First-principles data

An oxygen monovacancy paired with the hydrogen interstitial in wurtzite ZnO (M_tot = 0 μ_B at q = +3, M_tot = 1 μ_B at q = +2, metastable state at q = +3) was studied in DD-r2SCAN (remark: one charge is never the lowest (negative U); the pair isn't bound at some charges; one vibration describes it poorly; from an extrapolated curve; such barriers missed their lab check, and real ones can be far lower), where its classical barrier to electron trapping by the defect in charge state +3, from configuration-coordinate curves equals 0.09 eV, its electron capture barrier from Marcus theory (initial charge state +3) equals 0.04 eV and its hole capture barrier from Marcus theory (initial charge state +2) equals 0.06 eV.

the aqueous cleavage of the Si-Si bond of SiH2-Si on an edge of a ten-atom cage cut from silicon and capped with H, as on a (100) face (a cluster model of silicon) by F⁻ (3 further explicit waters, etchant at 1 mol/L, direct path with no adduct) was studied in PBE0-D3(BJ)/SMD//B3LYP-D4 (remark: this method missed its lab check), where its activation free energy at 25 °C (largest rise from the reactants or any earlier minimum) equals 104.0 kJ mol⁻¹ and its log10 of the pseudo-first-order Eyring rate constant per bond in s⁻¹ at 25 °C and 1 mol/L etchant equals -5.4.

the gas-phase reaction MoO2Br2 + Si(CH3)(OSiH3)3 → MoO2(CH3)Br + SiBr(OSiH3)3 (second reactant: a molecular model of a methyl; surface modeled: a low-k organosilicate) was studied in PW6B95-D3(BJ)//ωB97X-D3(BJ) (remark: not checked against measurements), where its ΔH_r(T = 298 K) equals 46.5 kJ mol⁻¹.

Within ωB97M-V//ωB97X-D3(BJ), the gas-phase dissociation Zn(NMe2)⁺ → Zn⁺ + NMe2 (remark: not checked against measurements) is found to have a 0 K dissociation energy of 2.49 eV.

Tantalum on the carbon site in 4H-SiC (Wyckoff site 2a, coordination number 4 with Si ligands, mean distance 1.89 Å, each chemical potential equal to the energy per atom of the pure element) was studied in HSE06 (remark: a hybrid suits this metal reservoir poorly; not checked against measurements), where its formation energy (charge -1, Fermi level at VBM) equals 12.27 eV.

Within r2SCAN+rVV10, w-AlN:In with In at 16.7% of cation sites ((0001) film, equibiaxial strain +1%, one SQS realization, cell contents Al₄₀In₈N₄₈) (remark: not checked against measurements) is found to have an open-circuit longitudinal sound velocity along the c axis of 9.41 km/s.

Within PBEsol ΔSCF on r2SCAN+rVV10 geometries, a Cl atom (in Cl3Zr; bonded to Zr; accepting an H bond from N; one of 2 alike) of the adsorbed product of the step N-H* + ZrCl4 → N-ZrCl3* + HCl on β-Si₃N₄ (0001) facet functionalized with NH₂ at 6.0/nm² and NH at 6.0/nm² (θ = 0.67 nm⁻²) (remark: not checked against measurements; the product may have lower forms) is found to have a Cl 2p3/2 core-electron binding energy shift (ΔCEBE) relative to Cl bound to Zr in an isolated ZrCl₄ molecule of -4.40 eV.

the (110) facet of IrAl, Al/Ir-terminated, with adsorbed CN (supercell area of 1.02 nm²) was studied in r2SCAN+rVV10//rev-vdW-DF2 (remark: not checked against measurements), where its mean energy of formation per adspecies at a surface density of 7.8 nm⁻², relative to CH₄(g), NH₃(g) and H₂(g) equals 2.59 eV and its mean energy of formation per adspecies at a surface density of 11.7 nm⁻², relative to CH₄(g), NH₃(g) and H₂(g) equals 3.22 eV.

the Ruddlesden-Popper phase Sr₂SnO₄ (stress-free P42/ncm structure, axes of the undistorted Ruddlesden-Popper cell, a ≤ b) was studied in PBEsol, where its unit cell parameter a equals 4.094 Å, its b-axis length equals 4.094 Å, its c equals 12.356 Å and its V_f.u. equals 103.55 Å3.

Within PBEsol on HSE06 geometries, aluminum on the silicon site paired with the copper interstitial in low quartz (SiO₂) (charge +1, spin 1/2, about C1 symmetry, nucleus: O with 1 Si at 1.64 Å, 1 Al at 1.81 Å and 1 Cu at 1.99 Å, 1.99 Å from the atom with the most spin) is found to have a ¹⁷O A_iso of -42.0 MHz, an axial component of the ¹⁷O hyperfine tensor, (A∥ − A_iso)/2 of -19.3 MHz, an e²qQ/h for ¹⁷O of 4.90 MHz and a net unpaired spin inside the atomic Voronoi polyhedron of 0.114 electrons.

the gas-phase dissociative electron attachment e⁻ + GeMe2(SiH3) → GeMe(SiH3) + CH3⁻ was studied in PBE0-D3(BJ)//ωB97X-D3(BJ) (remark: not checked against measurements), where its thermodynamic threshold (T = 0 K) equals 2.38 eV.

the reaction TaCp(CO)4* + H* → Ta(CO)4* + CpH* on Si-terminated TaSi2(10-12) was studied in rev-vdW-DF2 (remark: this method puts whole depositions too far uphill; the surface itself rearranges), where its reaction energy with each species adsorbed separately equals -0.75 eV.

Within rev-vdW-DF2, MoCl₄ on O/Mo(110) at an O precoverage of 10.7 atoms/nm² (supercell area of 1.12 nm²) (remark: it may split as it lands; a ligand has nearly left the adsorbed molecule; the layer has a lower arrangement that the search missed) is found to have a shortest bond from adsorbate Mo to surface Mo of 2.58 Å, a nearest surface Mo distance from adsorbate Cl of 2.46 Å and a longest intra-adsorbate Mo-Cl bond length of 2.96 Å.

cerium-doped Hf₀.₅Zr₀.₅O₂ in the polar Pca2_1 phase, Ce on 6.25% of cation sites (uniform cation-plane-crossing switching path through Pbcm (oxygen crosses), (111) film, ε_biax = +1%, one quasirandom Hf₁₅Zr₁₅Ce₂O₆₄ cell) was studied in r2SCAN+rVV10, where its average relative displacement of anions and cations on polarization reversal equals 0.737 Å and its effective charge per anion over the polarization reversal path equals -2.04 e.

A C atom (in C6H18N3Si; bonded to 3 H and N; C-N 1.48 Å) of reacted SiH(NMe2)3 (split into C6H18N3Si (on O and Zn) and H (on Ga)) on bare amorphous InGaZnO4 (coverage 0.86 per nm²) was studied in r2SCAN on r2SCAN+rVV10 geometries (remark: one small patch, and a learned potential made the glass; other products may be lower), where its Bader charge on C in the ground state equals 0.27 e, its final-state Bader charge of C, including the core-hole charge equals -0.79 e and its number of electrons gained by the adsorbate on core-hole formation from Bader analysis, which overestimates the charge transfer equals 0.13.

Interstitial Mn in diamond cubic Si (Fd-3m) (net spin 5 μB at charge +2 and 4 μB at charge +1) was studied in DD-r2SCAN, where its (+/2+) defect level above the top of the valence band equals 0.30 eV and its (+/2+) defect level below the bottom of the conduction band equals 0.84 eV. As measured, Si (Fd-3m) has a defect level above the valence band of 0.25 eV (for Mn, double donor (+/++), interstitial) and a defect level above the valence band of 0.24 eV (for Mn, interstitial Mn, double donor, +/++ transition).